Formula & Symmetry & Method & Mixing energy relative to Cr$_{3}$Pd and V$_{3}$Pd in the Pm$\bar{3}$n structure [meV atom⁻¹] & Voigt-Reuss-Hill Poisson ratio ν$_{VRH}$ & Longitudinal sound speed in the polycrystalline material [km/s] & Speed of sound (shear waves, polycrystal) [km/s] & θ$_{D}$ from the mean sound velocity [K] \\
\hline
V2CrPd & Ama2 & DFT (PBEsol) & -7.767 & 0.306 & 6.112 & 3.232 & 456.6 \\